Calculated properties

CoPd2ZrO6 (P1) by r²SCAN+U → D_calc 6.82 g cm⁻³, signed distance to the hull of all other phases (positive above) 68 meV per atom
AuMnTiP (P4/mmm) by r²SCAN+rVV10 (remark: the magnetic order is undecided) → net magnetic moment μ 0.50 μB per atom
Sc₂Ag₃AcO₆ (P6₃/mcm), (112̄0) surface plane by DFT (r2SCAN) → VBM depth below vacuum 4.87 eV
InCu₅Te₄ (P1) by r²SCAN+rVV10 → signed distance to the hull of all other phases (positive above) 30 meV per atom, DOS(EF) 0.09 per eV per atom